Calculated properties

compound & space group & case & functional & remark & result \\
\hline
AlSiO$_{3}$ & - & (10$\bar{1}$0)-oriented film, ~8 Å thick, indexed on the ordered crystal's axes, outermost O replaced by Se & rVV10 & - & E$_{vac}$ − E$_{VBM}$ 4.94 eV \\
CoPtCu$_{4}$ & P$\bar{3}$m1, trigonal & - & r2SCAN & - & net magnetization 0.30 Bohr magnetons per atom \\
Cu$_{2}$ZnSiS$_{3}$Te & Cm, monoclinic & - & r2SCAN & - & calculated band gap 1.18 eV \\
Y$_{2}$PdCu$_{3}$Ga$_{4}$ & P$\bar{4}$m2, tetragonal & neutral Vac$_{Ga}$ (site 3 of 3), calculated in a cell of 30 atoms & r²SCAN+SOC & - & D(E) averaged from about 0.4 eV below to about 0.4 eV above E$_{F}$ 0.466 states/eV per atom \\
La2OS2 & Cmc21 & (010) surface, 22.9 Å film & MVS & - & E$_{vac}$ − E$_{VBM}$ 5.04 eV \\
ordered YHf$_{0.5}$Zr$_{0.5}$N$_{2}$ & P2/m, monoclinic & neutral Vac$_{Hf}$, calculated in a cell of 64 atoms & LDA & doubtful & D(E) averaged from about 0.4 eV below to about 0.4 eV above E$_{F}$ 0.161 states/eV per atom \\
SrCu$_{3}$Si$_{2}$ & P6$_{3}$/mmc, hexagonal & Ge$_{Si}$, 1 out of 12 & PET-OMat-S (machine-learned potential) & - & substitutional energy -0.05 eV \\
(010) Sc$_{6}$GeS$_{5}$ surface & C2/m, monoclinic & film 5.5 angstroms in thickness & HSE12s & - & calculated band gap 0.00 eV \\
(110) Nb$_{5}$Pd$_{4}$Au surface & P4/mmm, tetragonal & film 3.9 angstroms in thickness & r2SCAN & - & surface energy γ 2.13 J/m2 \\
Au$_{12}$CuIn$_{3}$ & Amm2, orthorhombic & neutral In$_{Au}$ (site 3 of 7), calculated in a cell of 32 atoms & r2SCAN & - & D(E) averaged from about 0.4 eV below to about 0.4 eV above E$_{F}$ 0.290 states/eV per atom \\
Zr$_{2}$ZnAl & Amm2, orthorhombic & - & PBEsol & - & D(E) averaged from about 0.2 eV below to about 0.2 eV above E$_{F}$ 1.204 states/eV per atom; mean Fermi velocity ⟨v$_{F}$⟩ 2.848 10⁵ m/s; Voigt–Reuss–Hill shear modulus 60.10 GPa; Hill-averaged Young's modulus 152.7 GPa; VRH Poisson's ratio 0.270; polycrystalline longitudinal sound velocity 5.612 km s⁻¹ \\
γ′-Ni3Al & Pm-3m & (311) surface, 4.2 Å film & PBEsol+DMFT & - & highest long-lived on-site d-electron moment in the paramagnetic (PM) phase 0.386 μB; instantaneous d-shell moment (maximum over sites) 1.002 μB; quasiparticle mass renormalization 2.162 \\